DFT results

Monte Carlo on r2SCAN's valleys run on chalcopyrite ZnSiAs2, bands: r2scan, direction: fastest, kelvin: 300, field: 100, length: 50 finished: maximum electron drift velocity = 0.76 10⁷ cm/s, applied field needed to bring electrons to 90% of their highest drift velocity = 67 kV/cm, percentage fall in electron velocity from its maximum on doubling the field = 9 %, electron drift velocity under an applied field of 100 kV/cm = 0.75 10⁷ cm/s, average energy per electron in an electric field of 100 kV/cm = 0.211 eV, average electron velocity over the first 50 nm at 100 kV/cm = 0.83 10⁷ cm/s
ensemble Monte Carlo (on r2SCAN's valleys corrected by HSE06) run on ScInS3 [Cmc21] (remark: still rising where the simulation ends) finished: maximum electron drift velocity = 0.464 10⁷ cm/s
ensemble Monte Carlo (on r2SCAN's valleys corrected by HSE06, with an input set by hand) run on BaSrZnP2 [Cmc21], bands: hse06, direction: fastest, kelvin: 300, field: 100, length: 50, height: 0.38 (remark: with an input chosen by hand) finished: maximum electron drift velocity = 1.57 10⁷ cm/s, applied field needed to bring electrons to 90% of their highest drift velocity = 58 kV/cm, threshold field E_th for peak electron velocity = 78 kV/cm, percentage fall in electron velocity from its maximum on doubling the field = 27 %, electron drift velocity under an applied field of 100 kV/cm = 1.48 10⁷ cm/s, average energy per electron in an electric field of 100 kV/cm = 0.386 eV
ensemble Monte Carlo (on r2SCAN's valleys corrected by HSE06, with an input set by hand) run on CdSiN2 [Pna21], bands: hse06, direction: fastest, kelvin: 300, field: 100, length: 50, height: 1.46 (remark: with an input chosen by hand, still rising where the simulation ends) finished: maximum electron drift velocity = 2.43 10⁷ cm/s
ensemble Monte Carlo (on r2SCAN's valleys corrected by HSE06) run on ordered Mg0.8Zn0.2O [C2/m, no. 12] finished: maximum electron drift velocity = 2.41 10⁷ cm/s, applied field needed to bring electrons to 90% of their highest drift velocity = 560 kV/cm, longitudinal electron mobility (∥ E, Monte Carlo) = 250 cm2/V·s, average energy per electron in an electric field of 300 kV/cm = 0.081 eV, average electron velocity over the first 50 nm at 300 kV/cm = 1.60 10⁷ cm/s, electron drift velocity under an applied field of 300 kV/cm = 1.64 10⁷ cm/s
ensemble Monte Carlo (on r2SCAN's valleys corrected by HSE06, with an input set by hand) run on sulvanite NbCu3Se4 [P-43m, no. 215], bands: hse06, direction: fastest, kelvin: 300, field: 20, length: 50, mass: 1.0 (remark: with an input chosen by hand) finished: maximum electron drift velocity = 0.33 10⁷ cm/s, applied field needed to bring electrons to 90% of their highest drift velocity = 64 kV/cm, electron drift velocity under an applied field of 20 kV/cm = 0.143 10⁷ cm/s, average energy per electron in an electric field of 20 kV/cm = 0.046 eV, average electron velocity over the first 50 nm at 20 kV/cm = 0.13 10⁷ cm/s, longitudinal electron mobility (∥ E, Monte Carlo) = 83 cm2/V·s
ensemble Monte Carlo (on r2SCAN's valleys corrected by HSE06, with an input set by hand) run on CdCu2SiS4 [Pmn2_1, no. 31], bands: hse06, direction: fastest, kelvin: 300, field: 100, length: 50, alpha: 1.29 (remark: with an input chosen by hand) finished: maximum electron drift velocity = 1.53 10⁷ cm/s, applied field needed to bring electrons to 90% of their highest drift velocity = 43 kV/cm, threshold field E_th for peak electron velocity = 61 kV/cm, percentage fall in electron velocity from its maximum on doubling the field = 24 %, electron drift velocity under an applied field of 100 kV/cm = 1.29 10⁷ cm/s, average energy per electron in an electric field of 100 kV/cm = 0.444 eV
ensemble Monte Carlo (on r2SCAN's valleys corrected by HSE06, with an input set by hand) run on kesterite ZnAg2GeS4, bands: hse06, direction: fastest, kelvin: 300, field: 100, length: 50, height: 0.28 (remark: with an input chosen by hand) finished: maximum electron drift velocity = 1.29 10⁷ cm/s, applied field needed to bring electrons to 90% of their highest drift velocity = 28 kV/cm, threshold field E_th for peak electron velocity = 40 kV/cm, percentage fall in electron velocity from its maximum on doubling the field = 28 %, electron drift velocity under an applied field of 100 kV/cm = 0.78 10⁷ cm/s, average energy per electron in an electric field of 100 kV/cm = 0.269 eV
ensemble Monte Carlo (on r2SCAN's valleys corrected by HSE06, with an input set by hand) run on YLaTe3 [Cmcm, no. 63], bands: hse06, direction: fastest, kelvin: 300, field: 100, length: 50, height: 0.2 (remark: with an input chosen by hand) finished: maximum electron drift velocity = 0.513 10⁷ cm/s, applied field needed to bring electrons to 90% of their highest drift velocity = 44 kV/cm, threshold field E_th for peak electron velocity = 60 kV/cm, percentage fall in electron velocity from its maximum on doubling the field = 27 %, electron drift velocity under an applied field of 100 kV/cm = 0.42 10⁷ cm/s, average energy per electron in an electric field of 100 kV/cm = 0.199 eV
ensemble Monte Carlo (on r2SCAN's valleys corrected by HSE06, with an input set by hand) run on AlAuTe2 [Ibam, no. 72], bands: hse06, direction: fastest, kelvin: 300, field: 100, length: 50, screening: 0.00405 (remark: with an input chosen by hand) finished: maximum electron drift velocity = 0.76 10⁷ cm/s, applied field needed to bring electrons to 90% of their highest drift velocity = 5.4 kV/cm, threshold field E_th for peak electron velocity = 8.9 kV/cm, percentage fall in electron velocity from its maximum on doubling the field = 23 %, electron drift velocity under an applied field of 100 kV/cm = 0.26 10⁷ cm/s, average energy per electron in an electric field of 100 kV/cm = 0.601 eV
ensemble Monte Carlo (on r2SCAN's valleys corrected by HSE06, with an input set by hand) run on CuAu-I-type GaSb0.5As0.5, bands: hse06, direction: fastest, kelvin: 300, field: 100, length: 50, height: 0.6 (remark: with an input chosen by hand) finished: maximum electron drift velocity = 2.27 10⁷ cm/s, applied field needed to bring electrons to 90% of their highest drift velocity = 1.5 kV/cm, threshold field E_th for peak electron velocity = 2.3 kV/cm, percentage fall in electron velocity from its maximum on doubling the field = 25 %, average electron velocity over the first 50 nm at 100 kV/cm = 6.19 10⁷ cm/s, longitudinal electron mobility (∥ E, Monte Carlo) = 20000 cm2/V·s
ensemble Monte Carlo (on r2SCAN's valleys corrected by HSE06) run on rock-salt BaO [Fm-3m] (remark: still rising where the simulation ends) finished: maximum electron drift velocity = 1.32 10⁷ cm/s
ensemble Monte Carlo (on r2SCAN's valleys corrected by HSE06) run on BiYO4 [P2/c, no. 13] finished: maximum electron drift velocity = 1.81 10⁷ cm/s, applied field needed to bring electrons to 90% of their highest drift velocity = 270 kV/cm, longitudinal electron mobility (∥ E, Monte Carlo) = 130 cm2/V·s, average energy per electron in an electric field of 300 kV/cm = 0.162 eV, average electron velocity over the first 50 nm at 300 kV/cm = 1.66 10⁷ cm/s, electron drift velocity under an applied field of 300 kV/cm = 1.69 10⁷ cm/s
ensemble Monte Carlo (on r2SCAN's valleys corrected by HSE06, with an input set by hand) run on Ga4SbP3 [P-43m], bands: hse06, direction: fastest, kelvin: 300, field: 100, length: 50, mass: 0.27 (remark: with an input chosen by hand) finished: maximum electron drift velocity = 0.92 10⁷ cm/s, electron drift velocity under an applied field of 100 kV/cm = 0.79 10⁷ cm/s, average electron velocity over the first 50 nm at 100 kV/cm = 1.15 10⁷ cm/s
ensemble Monte Carlo (on r2SCAN's valleys corrected by HSE06, with an input set by hand) run on Ca2AgGaTe4 [I-42m], bands: hse06, direction: fastest, kelvin: 300, field: 20, length: 50, mass: 0.35 (remark: with an input chosen by hand, with the atoms held under strain) finished: maximum electron drift velocity = 0.60 10⁷ cm/s, applied field needed to bring electrons to 90% of their highest drift velocity = 49 kV/cm, percentage fall in electron velocity from its maximum on doubling the field = 15 %, electron drift velocity under an applied field of 20 kV/cm = 0.26 10⁷ cm/s, average energy per electron in an electric field of 20 kV/cm = 0.047 eV, average electron velocity over the first 50 nm at 20 kV/cm = 0.24 10⁷ cm/s
ensemble Monte Carlo (on r2SCAN's valleys corrected by HSE06, with an input set by hand) run on GaHg2LiS4 [I-42m, no. 121], bands: hse06, direction: fastest, kelvin: 300, field: 100, length: 50, screening: 0.0675 (remark: with an input chosen by hand) finished: maximum electron drift velocity = 1.66 10⁷ cm/s, electron drift velocity under an applied field of 100 kV/cm = 1.38 10⁷ cm/s, average electron velocity over the first 50 nm at 100 kV/cm = 2.21 10⁷ cm/s
ensemble Monte Carlo (on r2SCAN's valleys corrected by HSE06) run on Cd2SnSiAs4 [I-4], bands: hse06, direction: fastest, kelvin: 300, field: 100, length: 50 finished: maximum electron drift velocity = 2.22 10⁷ cm/s, applied field needed to bring electrons to 90% of their highest drift velocity = 2.7 kV/cm, threshold field E_th for peak electron velocity = 3.8 kV/cm, percentage fall in electron velocity from its maximum on doubling the field = 28 %, average electron velocity over the first 50 nm at 100 kV/cm = 6.06 10⁷ cm/s, longitudinal electron mobility (∥ E, Monte Carlo) = 9700 cm2/V·s
ensemble Monte Carlo (on r2SCAN's valleys corrected by HSE06, with an input set by hand) run on Mg3CdSe4 [P-43m], bands: hse06, direction: fastest, kelvin: 300, field: 100, length: 50, screening: 0.131 (remark: with an input chosen by hand) finished: maximum electron drift velocity = 1.80 10⁷ cm/s, applied field needed to bring electrons to 90% of their highest drift velocity = 96 kV/cm, threshold field E_th for peak electron velocity = 120 kV/cm, percentage fall in electron velocity from its maximum on doubling the field = 30 %, electron drift velocity under an applied field of 100 kV/cm = 1.67 10⁷ cm/s, average energy per electron in an electric field of 100 kV/cm = 0.225 eV
ensemble Monte Carlo (on r2SCAN's valleys corrected by HSE06, with an input set by hand) run on AlMg2AgTe4 [I-42m, no. 121], bands: hse06, direction: fastest, kelvin: 300, field: 20, length: 50, deformation: 1.7 (remark: with an input chosen by hand) finished: maximum electron drift velocity = 1.28 10⁷ cm/s, applied field needed to bring electrons to 90% of their highest drift velocity = 25 kV/cm, threshold field E_th for peak electron velocity = 36 kV/cm, percentage fall in electron velocity from its maximum on doubling the field = 23 %, electron drift velocity under an applied field of 20 kV/cm = 1.023 10⁷ cm/s, average energy per electron in an electric field of 20 kV/cm = 0.069 eV
ensemble Monte Carlo (on r2SCAN's valleys corrected by HSE06, with an input set by hand) run on ZnBa2As2 [Ibam, no. 72], bands: hse06, direction: fastest, kelvin: 300, field: 100, length: 50, screening: 0.0246 (remark: with an input chosen by hand) finished: maximum electron drift velocity = 0.41 10⁷ cm/s, applied field needed to bring electrons to 90% of their highest drift velocity = 46 kV/cm, percentage fall in electron velocity from its maximum on doubling the field = 17 %, electron drift velocity under an applied field of 100 kV/cm = 0.38 10⁷ cm/s, average energy per electron in an electric field of 100 kV/cm = 0.305 eV, average electron velocity over the first 50 nm at 100 kV/cm = 0.57 10⁷ cm/s
ensemble Monte Carlo (on r2SCAN's valleys corrected by HSE06, with an input set by hand) run on SnHfO4 [Pmma, no. 51], bands: hse06, direction: fastest, kelvin: 300, field: 300, length: 50, deformation: 0.5 (remark: with an input chosen by hand) finished: maximum electron drift velocity = 2.30 10⁷ cm/s, applied field needed to bring electrons to 90% of their highest drift velocity = 400 kV/cm, threshold field E_th for peak electron velocity = 520 kV/cm, percentage fall in electron velocity from its maximum on doubling the field = 37 %, electron drift velocity under an applied field of 300 kV/cm = 1.75 10⁷ cm/s, average energy per electron in an electric field of 300 kV/cm = 0.098 eV
ensemble Monte Carlo (on r2SCAN's valleys corrected by HSE06) run on In2Zn2O5 [R3m, no. 160] (remark: with imaginary phonons left out) finished: maximum electron drift velocity = 2.53 10⁷ cm/s, applied field needed to bring electrons to 90% of their highest drift velocity = 210 kV/cm, longitudinal electron mobility (∥ E, Monte Carlo) = 240 cm2/V·s, average energy per electron in an electric field of 300 kV/cm = 1.312 eV, average electron velocity over the first 50 nm at 300 kV/cm = 2.62 10⁷ cm/s, electron drift velocity under an applied field of 300 kV/cm = 2.51 10⁷ cm/s
ensemble Monte Carlo (on r2SCAN's valleys corrected by HSE06) run on ilmenite-type SnMgO3 [R-3, no. 148] finished: maximum electron drift velocity = 2.369 10⁷ cm/s, applied field needed to bring electrons to 90% of their highest drift velocity = 410 kV/cm, longitudinal electron mobility (∥ E, Monte Carlo) = 280 cm2/V·s, average energy per electron in an electric field of 100 kV/cm = 0.056 eV, average electron velocity over the first 50 nm at 100 kV/cm = 1.14 10⁷ cm/s, electron drift velocity under an applied field of 100 kV/cm = 1.22 10⁷ cm/s
ensemble Monte Carlo (on r2SCAN's valleys corrected by HSE06) run on Al3AgAs2Te2 [Fmm2, no. 42], bands: hse06, direction: fastest, kelvin: 300, field: 100, length: 50 (remark: with couplings borrowed from higher states) finished: maximum electron drift velocity = 1.14 10⁷ cm/s, applied field needed to bring electrons to 90% of their highest drift velocity = 20 kV/cm, percentage fall in electron velocity from its maximum on doubling the field = 14 %, electron drift velocity under an applied field of 100 kV/cm = 0.85 10⁷ cm/s, average energy per electron in an electric field of 100 kV/cm = 0.324 eV, average electron velocity over the first 50 nm at 100 kV/cm = 1.46 10⁷ cm/s